Computed values

ScInSe3(11-20) (space group P6_3/mmc), thickness t = 6.5 Å; DFT-PBEsol; average nearest-neighbor distance 2.559 Å; slab thickness between the outermost nuclei 4.664 Å; minimum atomic pair distance r_min 2.437 Å
beta-AlGaO3(001), thickness t = 5.5 Å; PET-OMAD-S (machine-learned potential); E_surf 1.87 J/m^2
ordered Hf1.5Zr1.5N2 (space group Cm); PW91; computed VBM–CBM gap 0.00 eV
Al4PAs3 (space group Pmm2), neutral P-on-As antisite (site 1 of 2), 32-atom cell; DFT-r2SCAN; mean outward displacement of first-shell atoms from the defect site -0.060 Å; maximum host-atom displacement Δr_max 0.062 Å